Computed values

## dissociation of adsorbed CH3OH into adsorbed CH3O and H on Ir(211) with 1.6 preadsorbed Cp ligands per nm², supercell area of 1.82 nm²
harmonic transition-state theory on RPBE//rev-vdW-DF2 results
log10 of the forward rate coefficient in s⁻¹ at 200 °C: 9.5
log10 of the forward rate coefficient in s⁻¹ at 300 °C: 10.1
log10 of the forward rate coefficient in s⁻¹ at 400 °C: 10.5
log10 of the reverse reaction rate per site in s⁻¹ at unit coverages and 300 °C: 3.2

## the reaction CH2NCCH* → CHCN* + CH2* on Al/Cu-terminated θ-CuAl2(101)
harmonic transition-state theory on r2SCAN+rVV10//rev-vdW-DF2 results
remark: the same calculation in rev-vdW-DF2 missed its lab check on barriers
log10 of the forward rate coefficient in s⁻¹ at 200 °C: 2.8
log10 of the forward rate coefficient in s⁻¹ at 300 °C: 4.7
log10 of the forward rate coefficient in s⁻¹ at 400 °C: 6.1
log10 of the reverse reaction rate per site in s⁻¹ at unit coverages and 300 °C: -1.5
log10 of the reaction probability per incident gas molecule at 300 °C: 0.0

## surface reaction SiN(CH3)2* + H* → HN(CH3)2* + Si* on the Co/Si-terminated CoSi2(110) surface
harmonic transition-state theory on r2SCAN+rVV10//rev-vdW-DF2 results
remark: the same calculation in rev-vdW-DF2 missed its lab check on barriers; the saddle is only one stage's, and another may be higher; DFT didn't follow the whole path
log10 k_fwd (s⁻¹ per site, unit coverages) at 200 °C: -4.6
log10 k_fwd (s⁻¹ per site, unit coverages) at 300 °C: -1.5
log10 k_fwd (s⁻¹ per site, unit coverages) at 400 °C: 0.7
log10 of the reverse reaction rate per site in s⁻¹ at unit coverages and 300 °C: 5.4

## the reaction Rh(acac)(cod)* → Rh(acac)* + cod* on Rh(211) precovered with 7.3 CO per nm², 1.78 nm² cell, acac: acetylacetonate, cod: 1,5-cyclooctadiene
harmonic transition-state theory on RPBE//rev-vdW-DF2 results
remark: DFT didn't follow the whole path; may be too fast, as any rise to the separated fragments isn't counted; the reactant is unbound in this method, so this means little
log10 of the forward rate coefficient in s⁻¹ at 200 °C: -25.1
log10 of the forward rate coefficient in s⁻¹ at 300 °C: -18.5
log10 of the forward rate coefficient in s⁻¹ at 400 °C: -13.8

## reaction Zr(CH3O)(MeCp)(CH3)* → Zr(CH3O)(CH3)* + (MeCp)* on Si-terminated ZrSi2(021) (axes c < a < b)
harmonic transition-state theory on RPBE//rev-vdW-DF2 results
log10 of the forward rate coefficient in s⁻¹ at 200 °C: -1.9
log10 of the forward rate coefficient in s⁻¹ at 300 °C: 1.2
log10 of the forward rate coefficient in s⁻¹ at 400 °C: 3.4
log10 of the reverse reaction rate per site in s⁻¹ at unit coverages and 300 °C: 4.2

## reaction Ru(CH3)Cp(CO)2* → RuCp(CO)2* + CH3* on Ru(0001) precovered with 6.3 CH3 per nm², supercell area of 1.59 nm²
harmonic transition-state theory on r2SCAN+rVV10//rev-vdW-DF2 results
remark: the same calculation in rev-vdW-DF2 missed its lab check on clean surfaces' barriers; the layer rearranges into a higher form than its reference, and a lower one may exist; the search may have missed a lower arrangement of the layer; may be too fast, as any rise to the separated fragments isn't counted
log10 of the forward rate coefficient in s⁻¹ at 200 °C: 4.4
log10 of the forward rate coefficient in s⁻¹ at 300 °C: 5.8
log10 of the forward rate coefficient in s⁻¹ at 400 °C: 6.9

## Al(acac)(CH3)2(ads) → Al(CH3)2(ads) + acac(ads) on Mo(321), acac: acetylacetonate
harmonic transition-state theory on optB88-vdW//rev-vdW-DF2 results
remark: the same calculation in rev-vdW-DF2 missed its lab check on barriers
log10 of the forward rate coefficient in s⁻¹ at 200 °C: 12.1
log10 of the forward rate coefficient in s⁻¹ at 300 °C: 12.2
log10 of the forward rate coefficient in s⁻¹ at 400 °C: 12.3
log10 of the reverse reaction rate per site in s⁻¹ at unit coverages and 300 °C: 11.6

## AlH2I(ads) → AlHI(ads) + H(ads) on Al/Cu-terminated η2-CuAl(001) in the b < c < a axis setting
harmonic transition-state theory on rev-vdW-DF2 results
remark: this method missed its lab check on barriers; a lower path, on which other bonds change too, may exist; the barrier may be too low, as DFT didn't follow the whole path
log10 of the forward rate coefficient in s⁻¹ at 200 °C: 5.7
log10 of the forward rate coefficient in s⁻¹ at 300 °C: 7.1
log10 of the forward rate coefficient in s⁻¹ at 400 °C: 8.0
log10 of the reverse reaction rate per site in s⁻¹ at unit coverages and 300 °C: 7.5
log10 of the reaction probability per incident gas molecule at 300 °C: 0.0

## splitting of adsorbed Ta(CH3O)2(NH2) into adsorbed Ta(CH3O)2(NH) and one hydrogen adatom on the nitrogen-terminated (10-11) plane of epsilon-phase TaN
harmonic transition-state theory on rev-vdW-DF2 results
remark: this method missed its lab check on barriers; the barrier may be too low, as DFT didn't follow the whole path
log10 of the forward rate coefficient in s⁻¹ at 200 °C: 9.3
log10 of the forward rate coefficient in s⁻¹ at 300 °C: 10.1
log10 of the forward rate coefficient in s⁻¹ at 400 °C: 10.7
log10 of the reverse reaction rate per site in s⁻¹ at unit coverages and 300 °C: -4.3

## SiCl3I(a) → SiCl2I(a) + Cl(a) on the Si-terminated (110) face of Mo5Si3
harmonic transition-state theory on rev-vdW-DF2 results
remark: this method missed its lab check on barriers; DFT didn't follow the whole path
log10 of the forward rate coefficient in s⁻¹ at 200 °C: 10.8
log10 of the forward rate coefficient in s⁻¹ at 300 °C: 11.1
log10 of the forward rate coefficient in s⁻¹ at 400 °C: 11.4
log10 of the reverse reaction rate per site in s⁻¹ at unit coverages and 300 °C: -2.0
log10 of the reaction probability per incident gas molecule at 300 °C: -0.4

## reaction HfH(cyclo[CCHCHCHCH])* → HfH* + cyclo[CCHCHCHCH]* on Hf/N-terminated HfN(100)
harmonic transition-state theory on RPBE//rev-vdW-DF2 results
remark: DFT didn't follow the whole path
log10 of the forward rate coefficient in s⁻¹ at 200 °C: -14.8
log10 of the forward rate coefficient in s⁻¹ at 300 °C: -10.0
log10 of the forward rate coefficient in s⁻¹ at 400 °C: -6.6
log10 of the reverse reaction rate per site in s⁻¹ at unit coverages and 300 °C: 7.4

## conversion of adsorbed AlI3 and adsorbed NiCl2 into adsorbed AlClI3 and adsorbed NiCl on Al-terminated NiAl(100)
harmonic transition-state theory on optB88-vdW//rev-vdW-DF2 results
remark: the same calculation in rev-vdW-DF2 missed its lab check on barriers; close to its periodic image, so may depend on the cell's size; further bonds break past the saddle
log10 k_fwd (s⁻¹ per site, unit coverages) at 200 °C: 7.3
log10 k_fwd (s⁻¹ per site, unit coverages) at 300 °C: 8.1
log10 k_fwd (s⁻¹ per site, unit coverages) at 400 °C: 8.7

## reaction SiH2Cl2* → SiHCl2* + H* on Ni-terminated δ-Ni2Si(100) (axes b < a < c) precovered with 5.7 CO per nm², supercell area of 1.05 nm²
harmonic transition-state theory on optB88-vdW//rev-vdW-DF2 results
remark: the same calculation in rev-vdW-DF2 missed its lab check on clean surfaces' barriers; the layer rearranges into a higher form than its reference, and a lower one may exist; an adsorbed state may be short-lived
log10 of the forward rate coefficient in s⁻¹ at 200 °C: 12.8
log10 of the forward rate coefficient in s⁻¹ at 300 °C: 12.9
log10 of the forward rate coefficient in s⁻¹ at 400 °C: 13.0

## reaction Al(C2H5)2(Cp)* → Al(C2H5)2* + (Cp)* on Al-terminated RuAl(100)
harmonic transition-state theory on optB88-vdW//rev-vdW-DF2 results
remark: the same calculation in rev-vdW-DF2 missed its lab check on barriers; an adsorbate's ring lies on the surface, and has nearly left its metal
log10 of the forward rate coefficient in s⁻¹ at 200 °C: 8.3
log10 of the forward rate coefficient in s⁻¹ at 300 °C: 9.2
log10 of the forward rate coefficient in s⁻¹ at 400 °C: 9.9

## AlH3F* → AlH3* + F* step on Al-terminated D0₂₃-ZrAl3(110)
harmonic transition-state theory on r2SCAN+rVV10//rev-vdW-DF2 results
remark: the same calculation in rev-vdW-DF2 missed its lab check on barriers
log10 of the forward rate coefficient in s⁻¹ at 200 °C: 10.8
log10 of the forward rate coefficient in s⁻¹ at 300 °C: 11.2
log10 of the forward rate coefficient in s⁻¹ at 400 °C: 11.5
log10 of the reverse reaction rate per site in s⁻¹ at unit coverages and 300 °C: 8.7

## SiH2Cl2* dissociation into SiHCl2* and H* on Si-terminated NiSi2(111) with 15.6 preadsorbed Ni atoms per nm², supercell area of 1.15 nm²
harmonic transition-state theory on r2SCAN+rVV10//rev-vdW-DF2 results
remark: the same calculation in rev-vdW-DF2 missed its lab check on clean surfaces' barriers; an adsorbed state may be short-lived; it may split as it lands
log10 of the forward rate coefficient in s⁻¹ at 200 °C: 12.3
log10 of the forward rate coefficient in s⁻¹ at 300 °C: 12.4
log10 of the forward rate coefficient in s⁻¹ at 400 °C: 12.5

## reaction Sc(cyclo[CCHCHCHCH])(Me-amd)(Cp)* → Sc(Me-amd)(Cp)* + cyclo[CCHCHCHCH]* on Sc/Si-terminated ScSi(010) (axes c < a < b), Me-amd: N,N'-dimethylacetamidinate
harmonic transition-state theory on rev-vdW-DF2 results
remark: this method missed its lab check on barriers; an adsorbate's ring lies on the surface, and has nearly left its metal; the saddle is mainly another motion than the bond's breaking
log10 of the forward rate coefficient in s⁻¹ at 200 °C: 10.4
log10 of the forward rate coefficient in s⁻¹ at 300 °C: 10.9
log10 of the forward rate coefficient in s⁻¹ at 400 °C: 11.2

## the reaction cyclo[C(O)CH2CH2CHCHCH2CH2CH]* → cyclo[C(O)CH2CH2CCHCH2CH2CH]* + H* on Pt(111)
harmonic transition-state theory on r2SCAN+rVV10//rev-vdW-DF2 results
remark: the same calculation in rev-vdW-DF2 missed its lab check on barriers
log10 of the forward rate coefficient in s⁻¹ at 200 °C: 7.9
log10 of the forward rate coefficient in s⁻¹ at 300 °C: 8.9
log10 of the forward rate coefficient in s⁻¹ at 400 °C: 9.5
log10 of the reverse reaction rate per site in s⁻¹ at unit coverages and 300 °C: 6.1

## elementary step *CH3CHCH3 → *CH3CCH3 + *H on tetragonal-phase MoSi2(110) with mixed Mo/Si termination
harmonic transition-state theory on RPBE//rev-vdW-DF2 results
log10 of the forward rate coefficient in s⁻¹ at 200 °C: 5.9
log10 of the forward rate coefficient in s⁻¹ at 300 °C: 7.2
log10 of the forward rate coefficient in s⁻¹ at 400 °C: 8.0
log10 of the reverse reaction rate per site in s⁻¹ at unit coverages and 300 °C: 8.7

## reaction Co(tmeda)Cl2* → Co(tmeda)Cl* + Cl* on Co/Si-terminated CoSi(100) precovered with 10.2 H per nm², 1.56 nm² cell, tmeda: tetramethylethylenediamine
harmonic transition-state theory on rev-vdW-DF2 results
remark: this method missed its lab check on clean surfaces' barriers; may be too fast, as any rise to the separated fragments isn't counted
log10 of the forward rate coefficient in s⁻¹ at 200 °C: 12.9
log10 of the forward rate coefficient in s⁻¹ at 300 °C: 13.1
log10 of the forward rate coefficient in s⁻¹ at 400 °C: 13.1
log10 of the reactive sticking probability at 300 °C, assuming no blocking by the layer: 0.0

## the reaction TiCpCl3* → TiCpCl2* + Cl* on Si/Ti-terminated Ti5Si3(0001)
harmonic transition-state theory on r2SCAN+rVV10//rev-vdW-DF2 results
remark: the same calculation in rev-vdW-DF2 missed its lab check on barriers; run without spin, with rev-vdW-DF2's change with spin added; the program warned about an electronic state; the path may rise further; it probably has a faster way to split; only an estimate, as no saddle converged
log10 of the forward rate coefficient in s⁻¹ at 200 °C: 12.1
log10 of the forward rate coefficient in s⁻¹ at 300 °C: 12.1
log10 of the forward rate coefficient in s⁻¹ at 400 °C: 12.1
log10 of the reaction probability per incident gas molecule at 300 °C: 0.0

## the reaction N2* → 2 N* on Al-terminated Ni2Al3(10-11)
harmonic transition-state theory on optB88-vdW//rev-vdW-DF2 results
remark: the same calculation in rev-vdW-DF2 missed its lab check on barriers
log10 of the forward rate coefficient in s⁻¹ at 200 °C: 2.1
log10 of the forward rate coefficient in s⁻¹ at 300 °C: 4.1
log10 of the forward rate coefficient in s⁻¹ at 400 °C: 5.4
log10 of the reverse reaction rate per site in s⁻¹ at unit coverages and 300 °C: -22.8
log10 of the reaction probability per incident gas molecule at 300 °C: -1.2

## reaction Si(CH3)2(N(C(CH3)(NCH(CH3)2))(CH(CH3)2))* → iPr-amd* + Si(CH3)2* on Co(0001), iPr-amd: N,N'-diisopropylacetamidinate
harmonic transition-state theory on rev-vdW-DF2 results
remark: this method missed its lab check on barriers
log10 of the forward rate coefficient in s⁻¹ at 200 °C: 6.2
log10 of the forward rate coefficient in s⁻¹ at 300 °C: 7.4
log10 of the forward rate coefficient in s⁻¹ at 400 °C: 8.2
log10 of the reverse reaction rate per site in s⁻¹ at unit coverages and 300 °C: 3.0

## H transfer to the surface (SiH3CH3* → SiH2CH3* + H*) on the Si-terminated (112) slab of tetragonal WSi2 with a preadsorbed F layer of 16.9 atoms nm⁻², supercell area of 1.24 nm²
harmonic transition-state theory on RPBE//rev-vdW-DF2 results
remark: the surface itself rearranges; the layer rearranges into a lower form than its reference; the layer has a lower arrangement that the search missed; counts from the reactant's rearranged layer; the top may be too high, as its layer is in a higher form than the reactant's; may include a further rebuilding of the surface; the reactant is unbound in this method, so this means little
log10 of the forward rate coefficient in s⁻¹ at 200 °C: -13.7
log10 of the forward rate coefficient in s⁻¹ at 300 °C: -9.3
log10 of the forward rate coefficient in s⁻¹ at 400 °C: -6.3

## reaction CO* → C* + O* on Ru/Si-terminated CsCl-type RuSi(110) precovered with 14.4 Si per nm², supercell area of 0.97 nm²
harmonic transition-state theory on RPBE//rev-vdW-DF2 results
remark: an adsorbed state may be short-lived; the surface itself rearranges
log10 of the forward rate coefficient in s⁻¹ at 200 °C: 0.7
log10 of the forward rate coefficient in s⁻¹ at 300 °C: 2.8
log10 of the forward rate coefficient in s⁻¹ at 400 °C: 4.2

## reaction Al(CH3CH(CH2)CH3)(EtCp)* → Al(EtCp)* + CH3CH(CH2)CH3* on Al/Ir-terminated IrAl(110)
harmonic transition-state theory on r2SCAN+rVV10//rev-vdW-DF2 results
remark: the same calculation in rev-vdW-DF2 missed its lab check on barriers; an adsorbate's ring lies on the surface, and has nearly left its metal; a much lower path may exist
log10 of the forward rate coefficient in s⁻¹ at 200 °C: -4.8
log10 of the forward rate coefficient in s⁻¹ at 300 °C: -1.5
log10 of the forward rate coefficient in s⁻¹ at 400 °C: 0.8

## reaction Ni(iPr-amd)2* → Ni(iPr-amd)* + iPr-amd* on Ni/Si-terminated NiSi(111) precovered with 3.9 Cl per nm², 1.54 nm² cell, iPr-amd: N,N'-diisopropylacetamidinate
harmonic transition-state theory on RPBE//rev-vdW-DF2 results
remark: the surface itself rearranges; the layer rearranges into a higher form than its reference, and a lower one may exist; an adsorbed state may be short-lived; the saddle has no imaginary mode on a rigid slab; the search may have missed a lower arrangement of the layer; may be too fast, as any rise to the separated fragments isn't counted; the reactant is unbound in this method, so this means little
log10 of the forward rate coefficient in s⁻¹ at 200 °C: 1.3
log10 of the forward rate coefficient in s⁻¹ at 300 °C: 2.9
log10 of the forward rate coefficient in s⁻¹ at 400 °C: 4.1

## reaction MoH2Cp2* + H* → MoHCp2* + H2* on Mo/N-terminated β-Mo2N(001)
harmonic transition-state theory on rev-vdW-DF2 results
remark: this method missed its lab check on barriers; an adsorbate's ring lies on the surface, and has nearly left its metal; only an estimate, as no saddle converged
log10 k_fwd (s⁻¹ per site, unit coverages) at 200 °C: -13.5
log10 k_fwd (s⁻¹ per site, unit coverages) at 300 °C: -8.8
log10 k_fwd (s⁻¹ per site, unit coverages) at 400 °C: -5.6
log10 of the reverse reaction rate per site in s⁻¹ at unit coverages and 300 °C: -3.4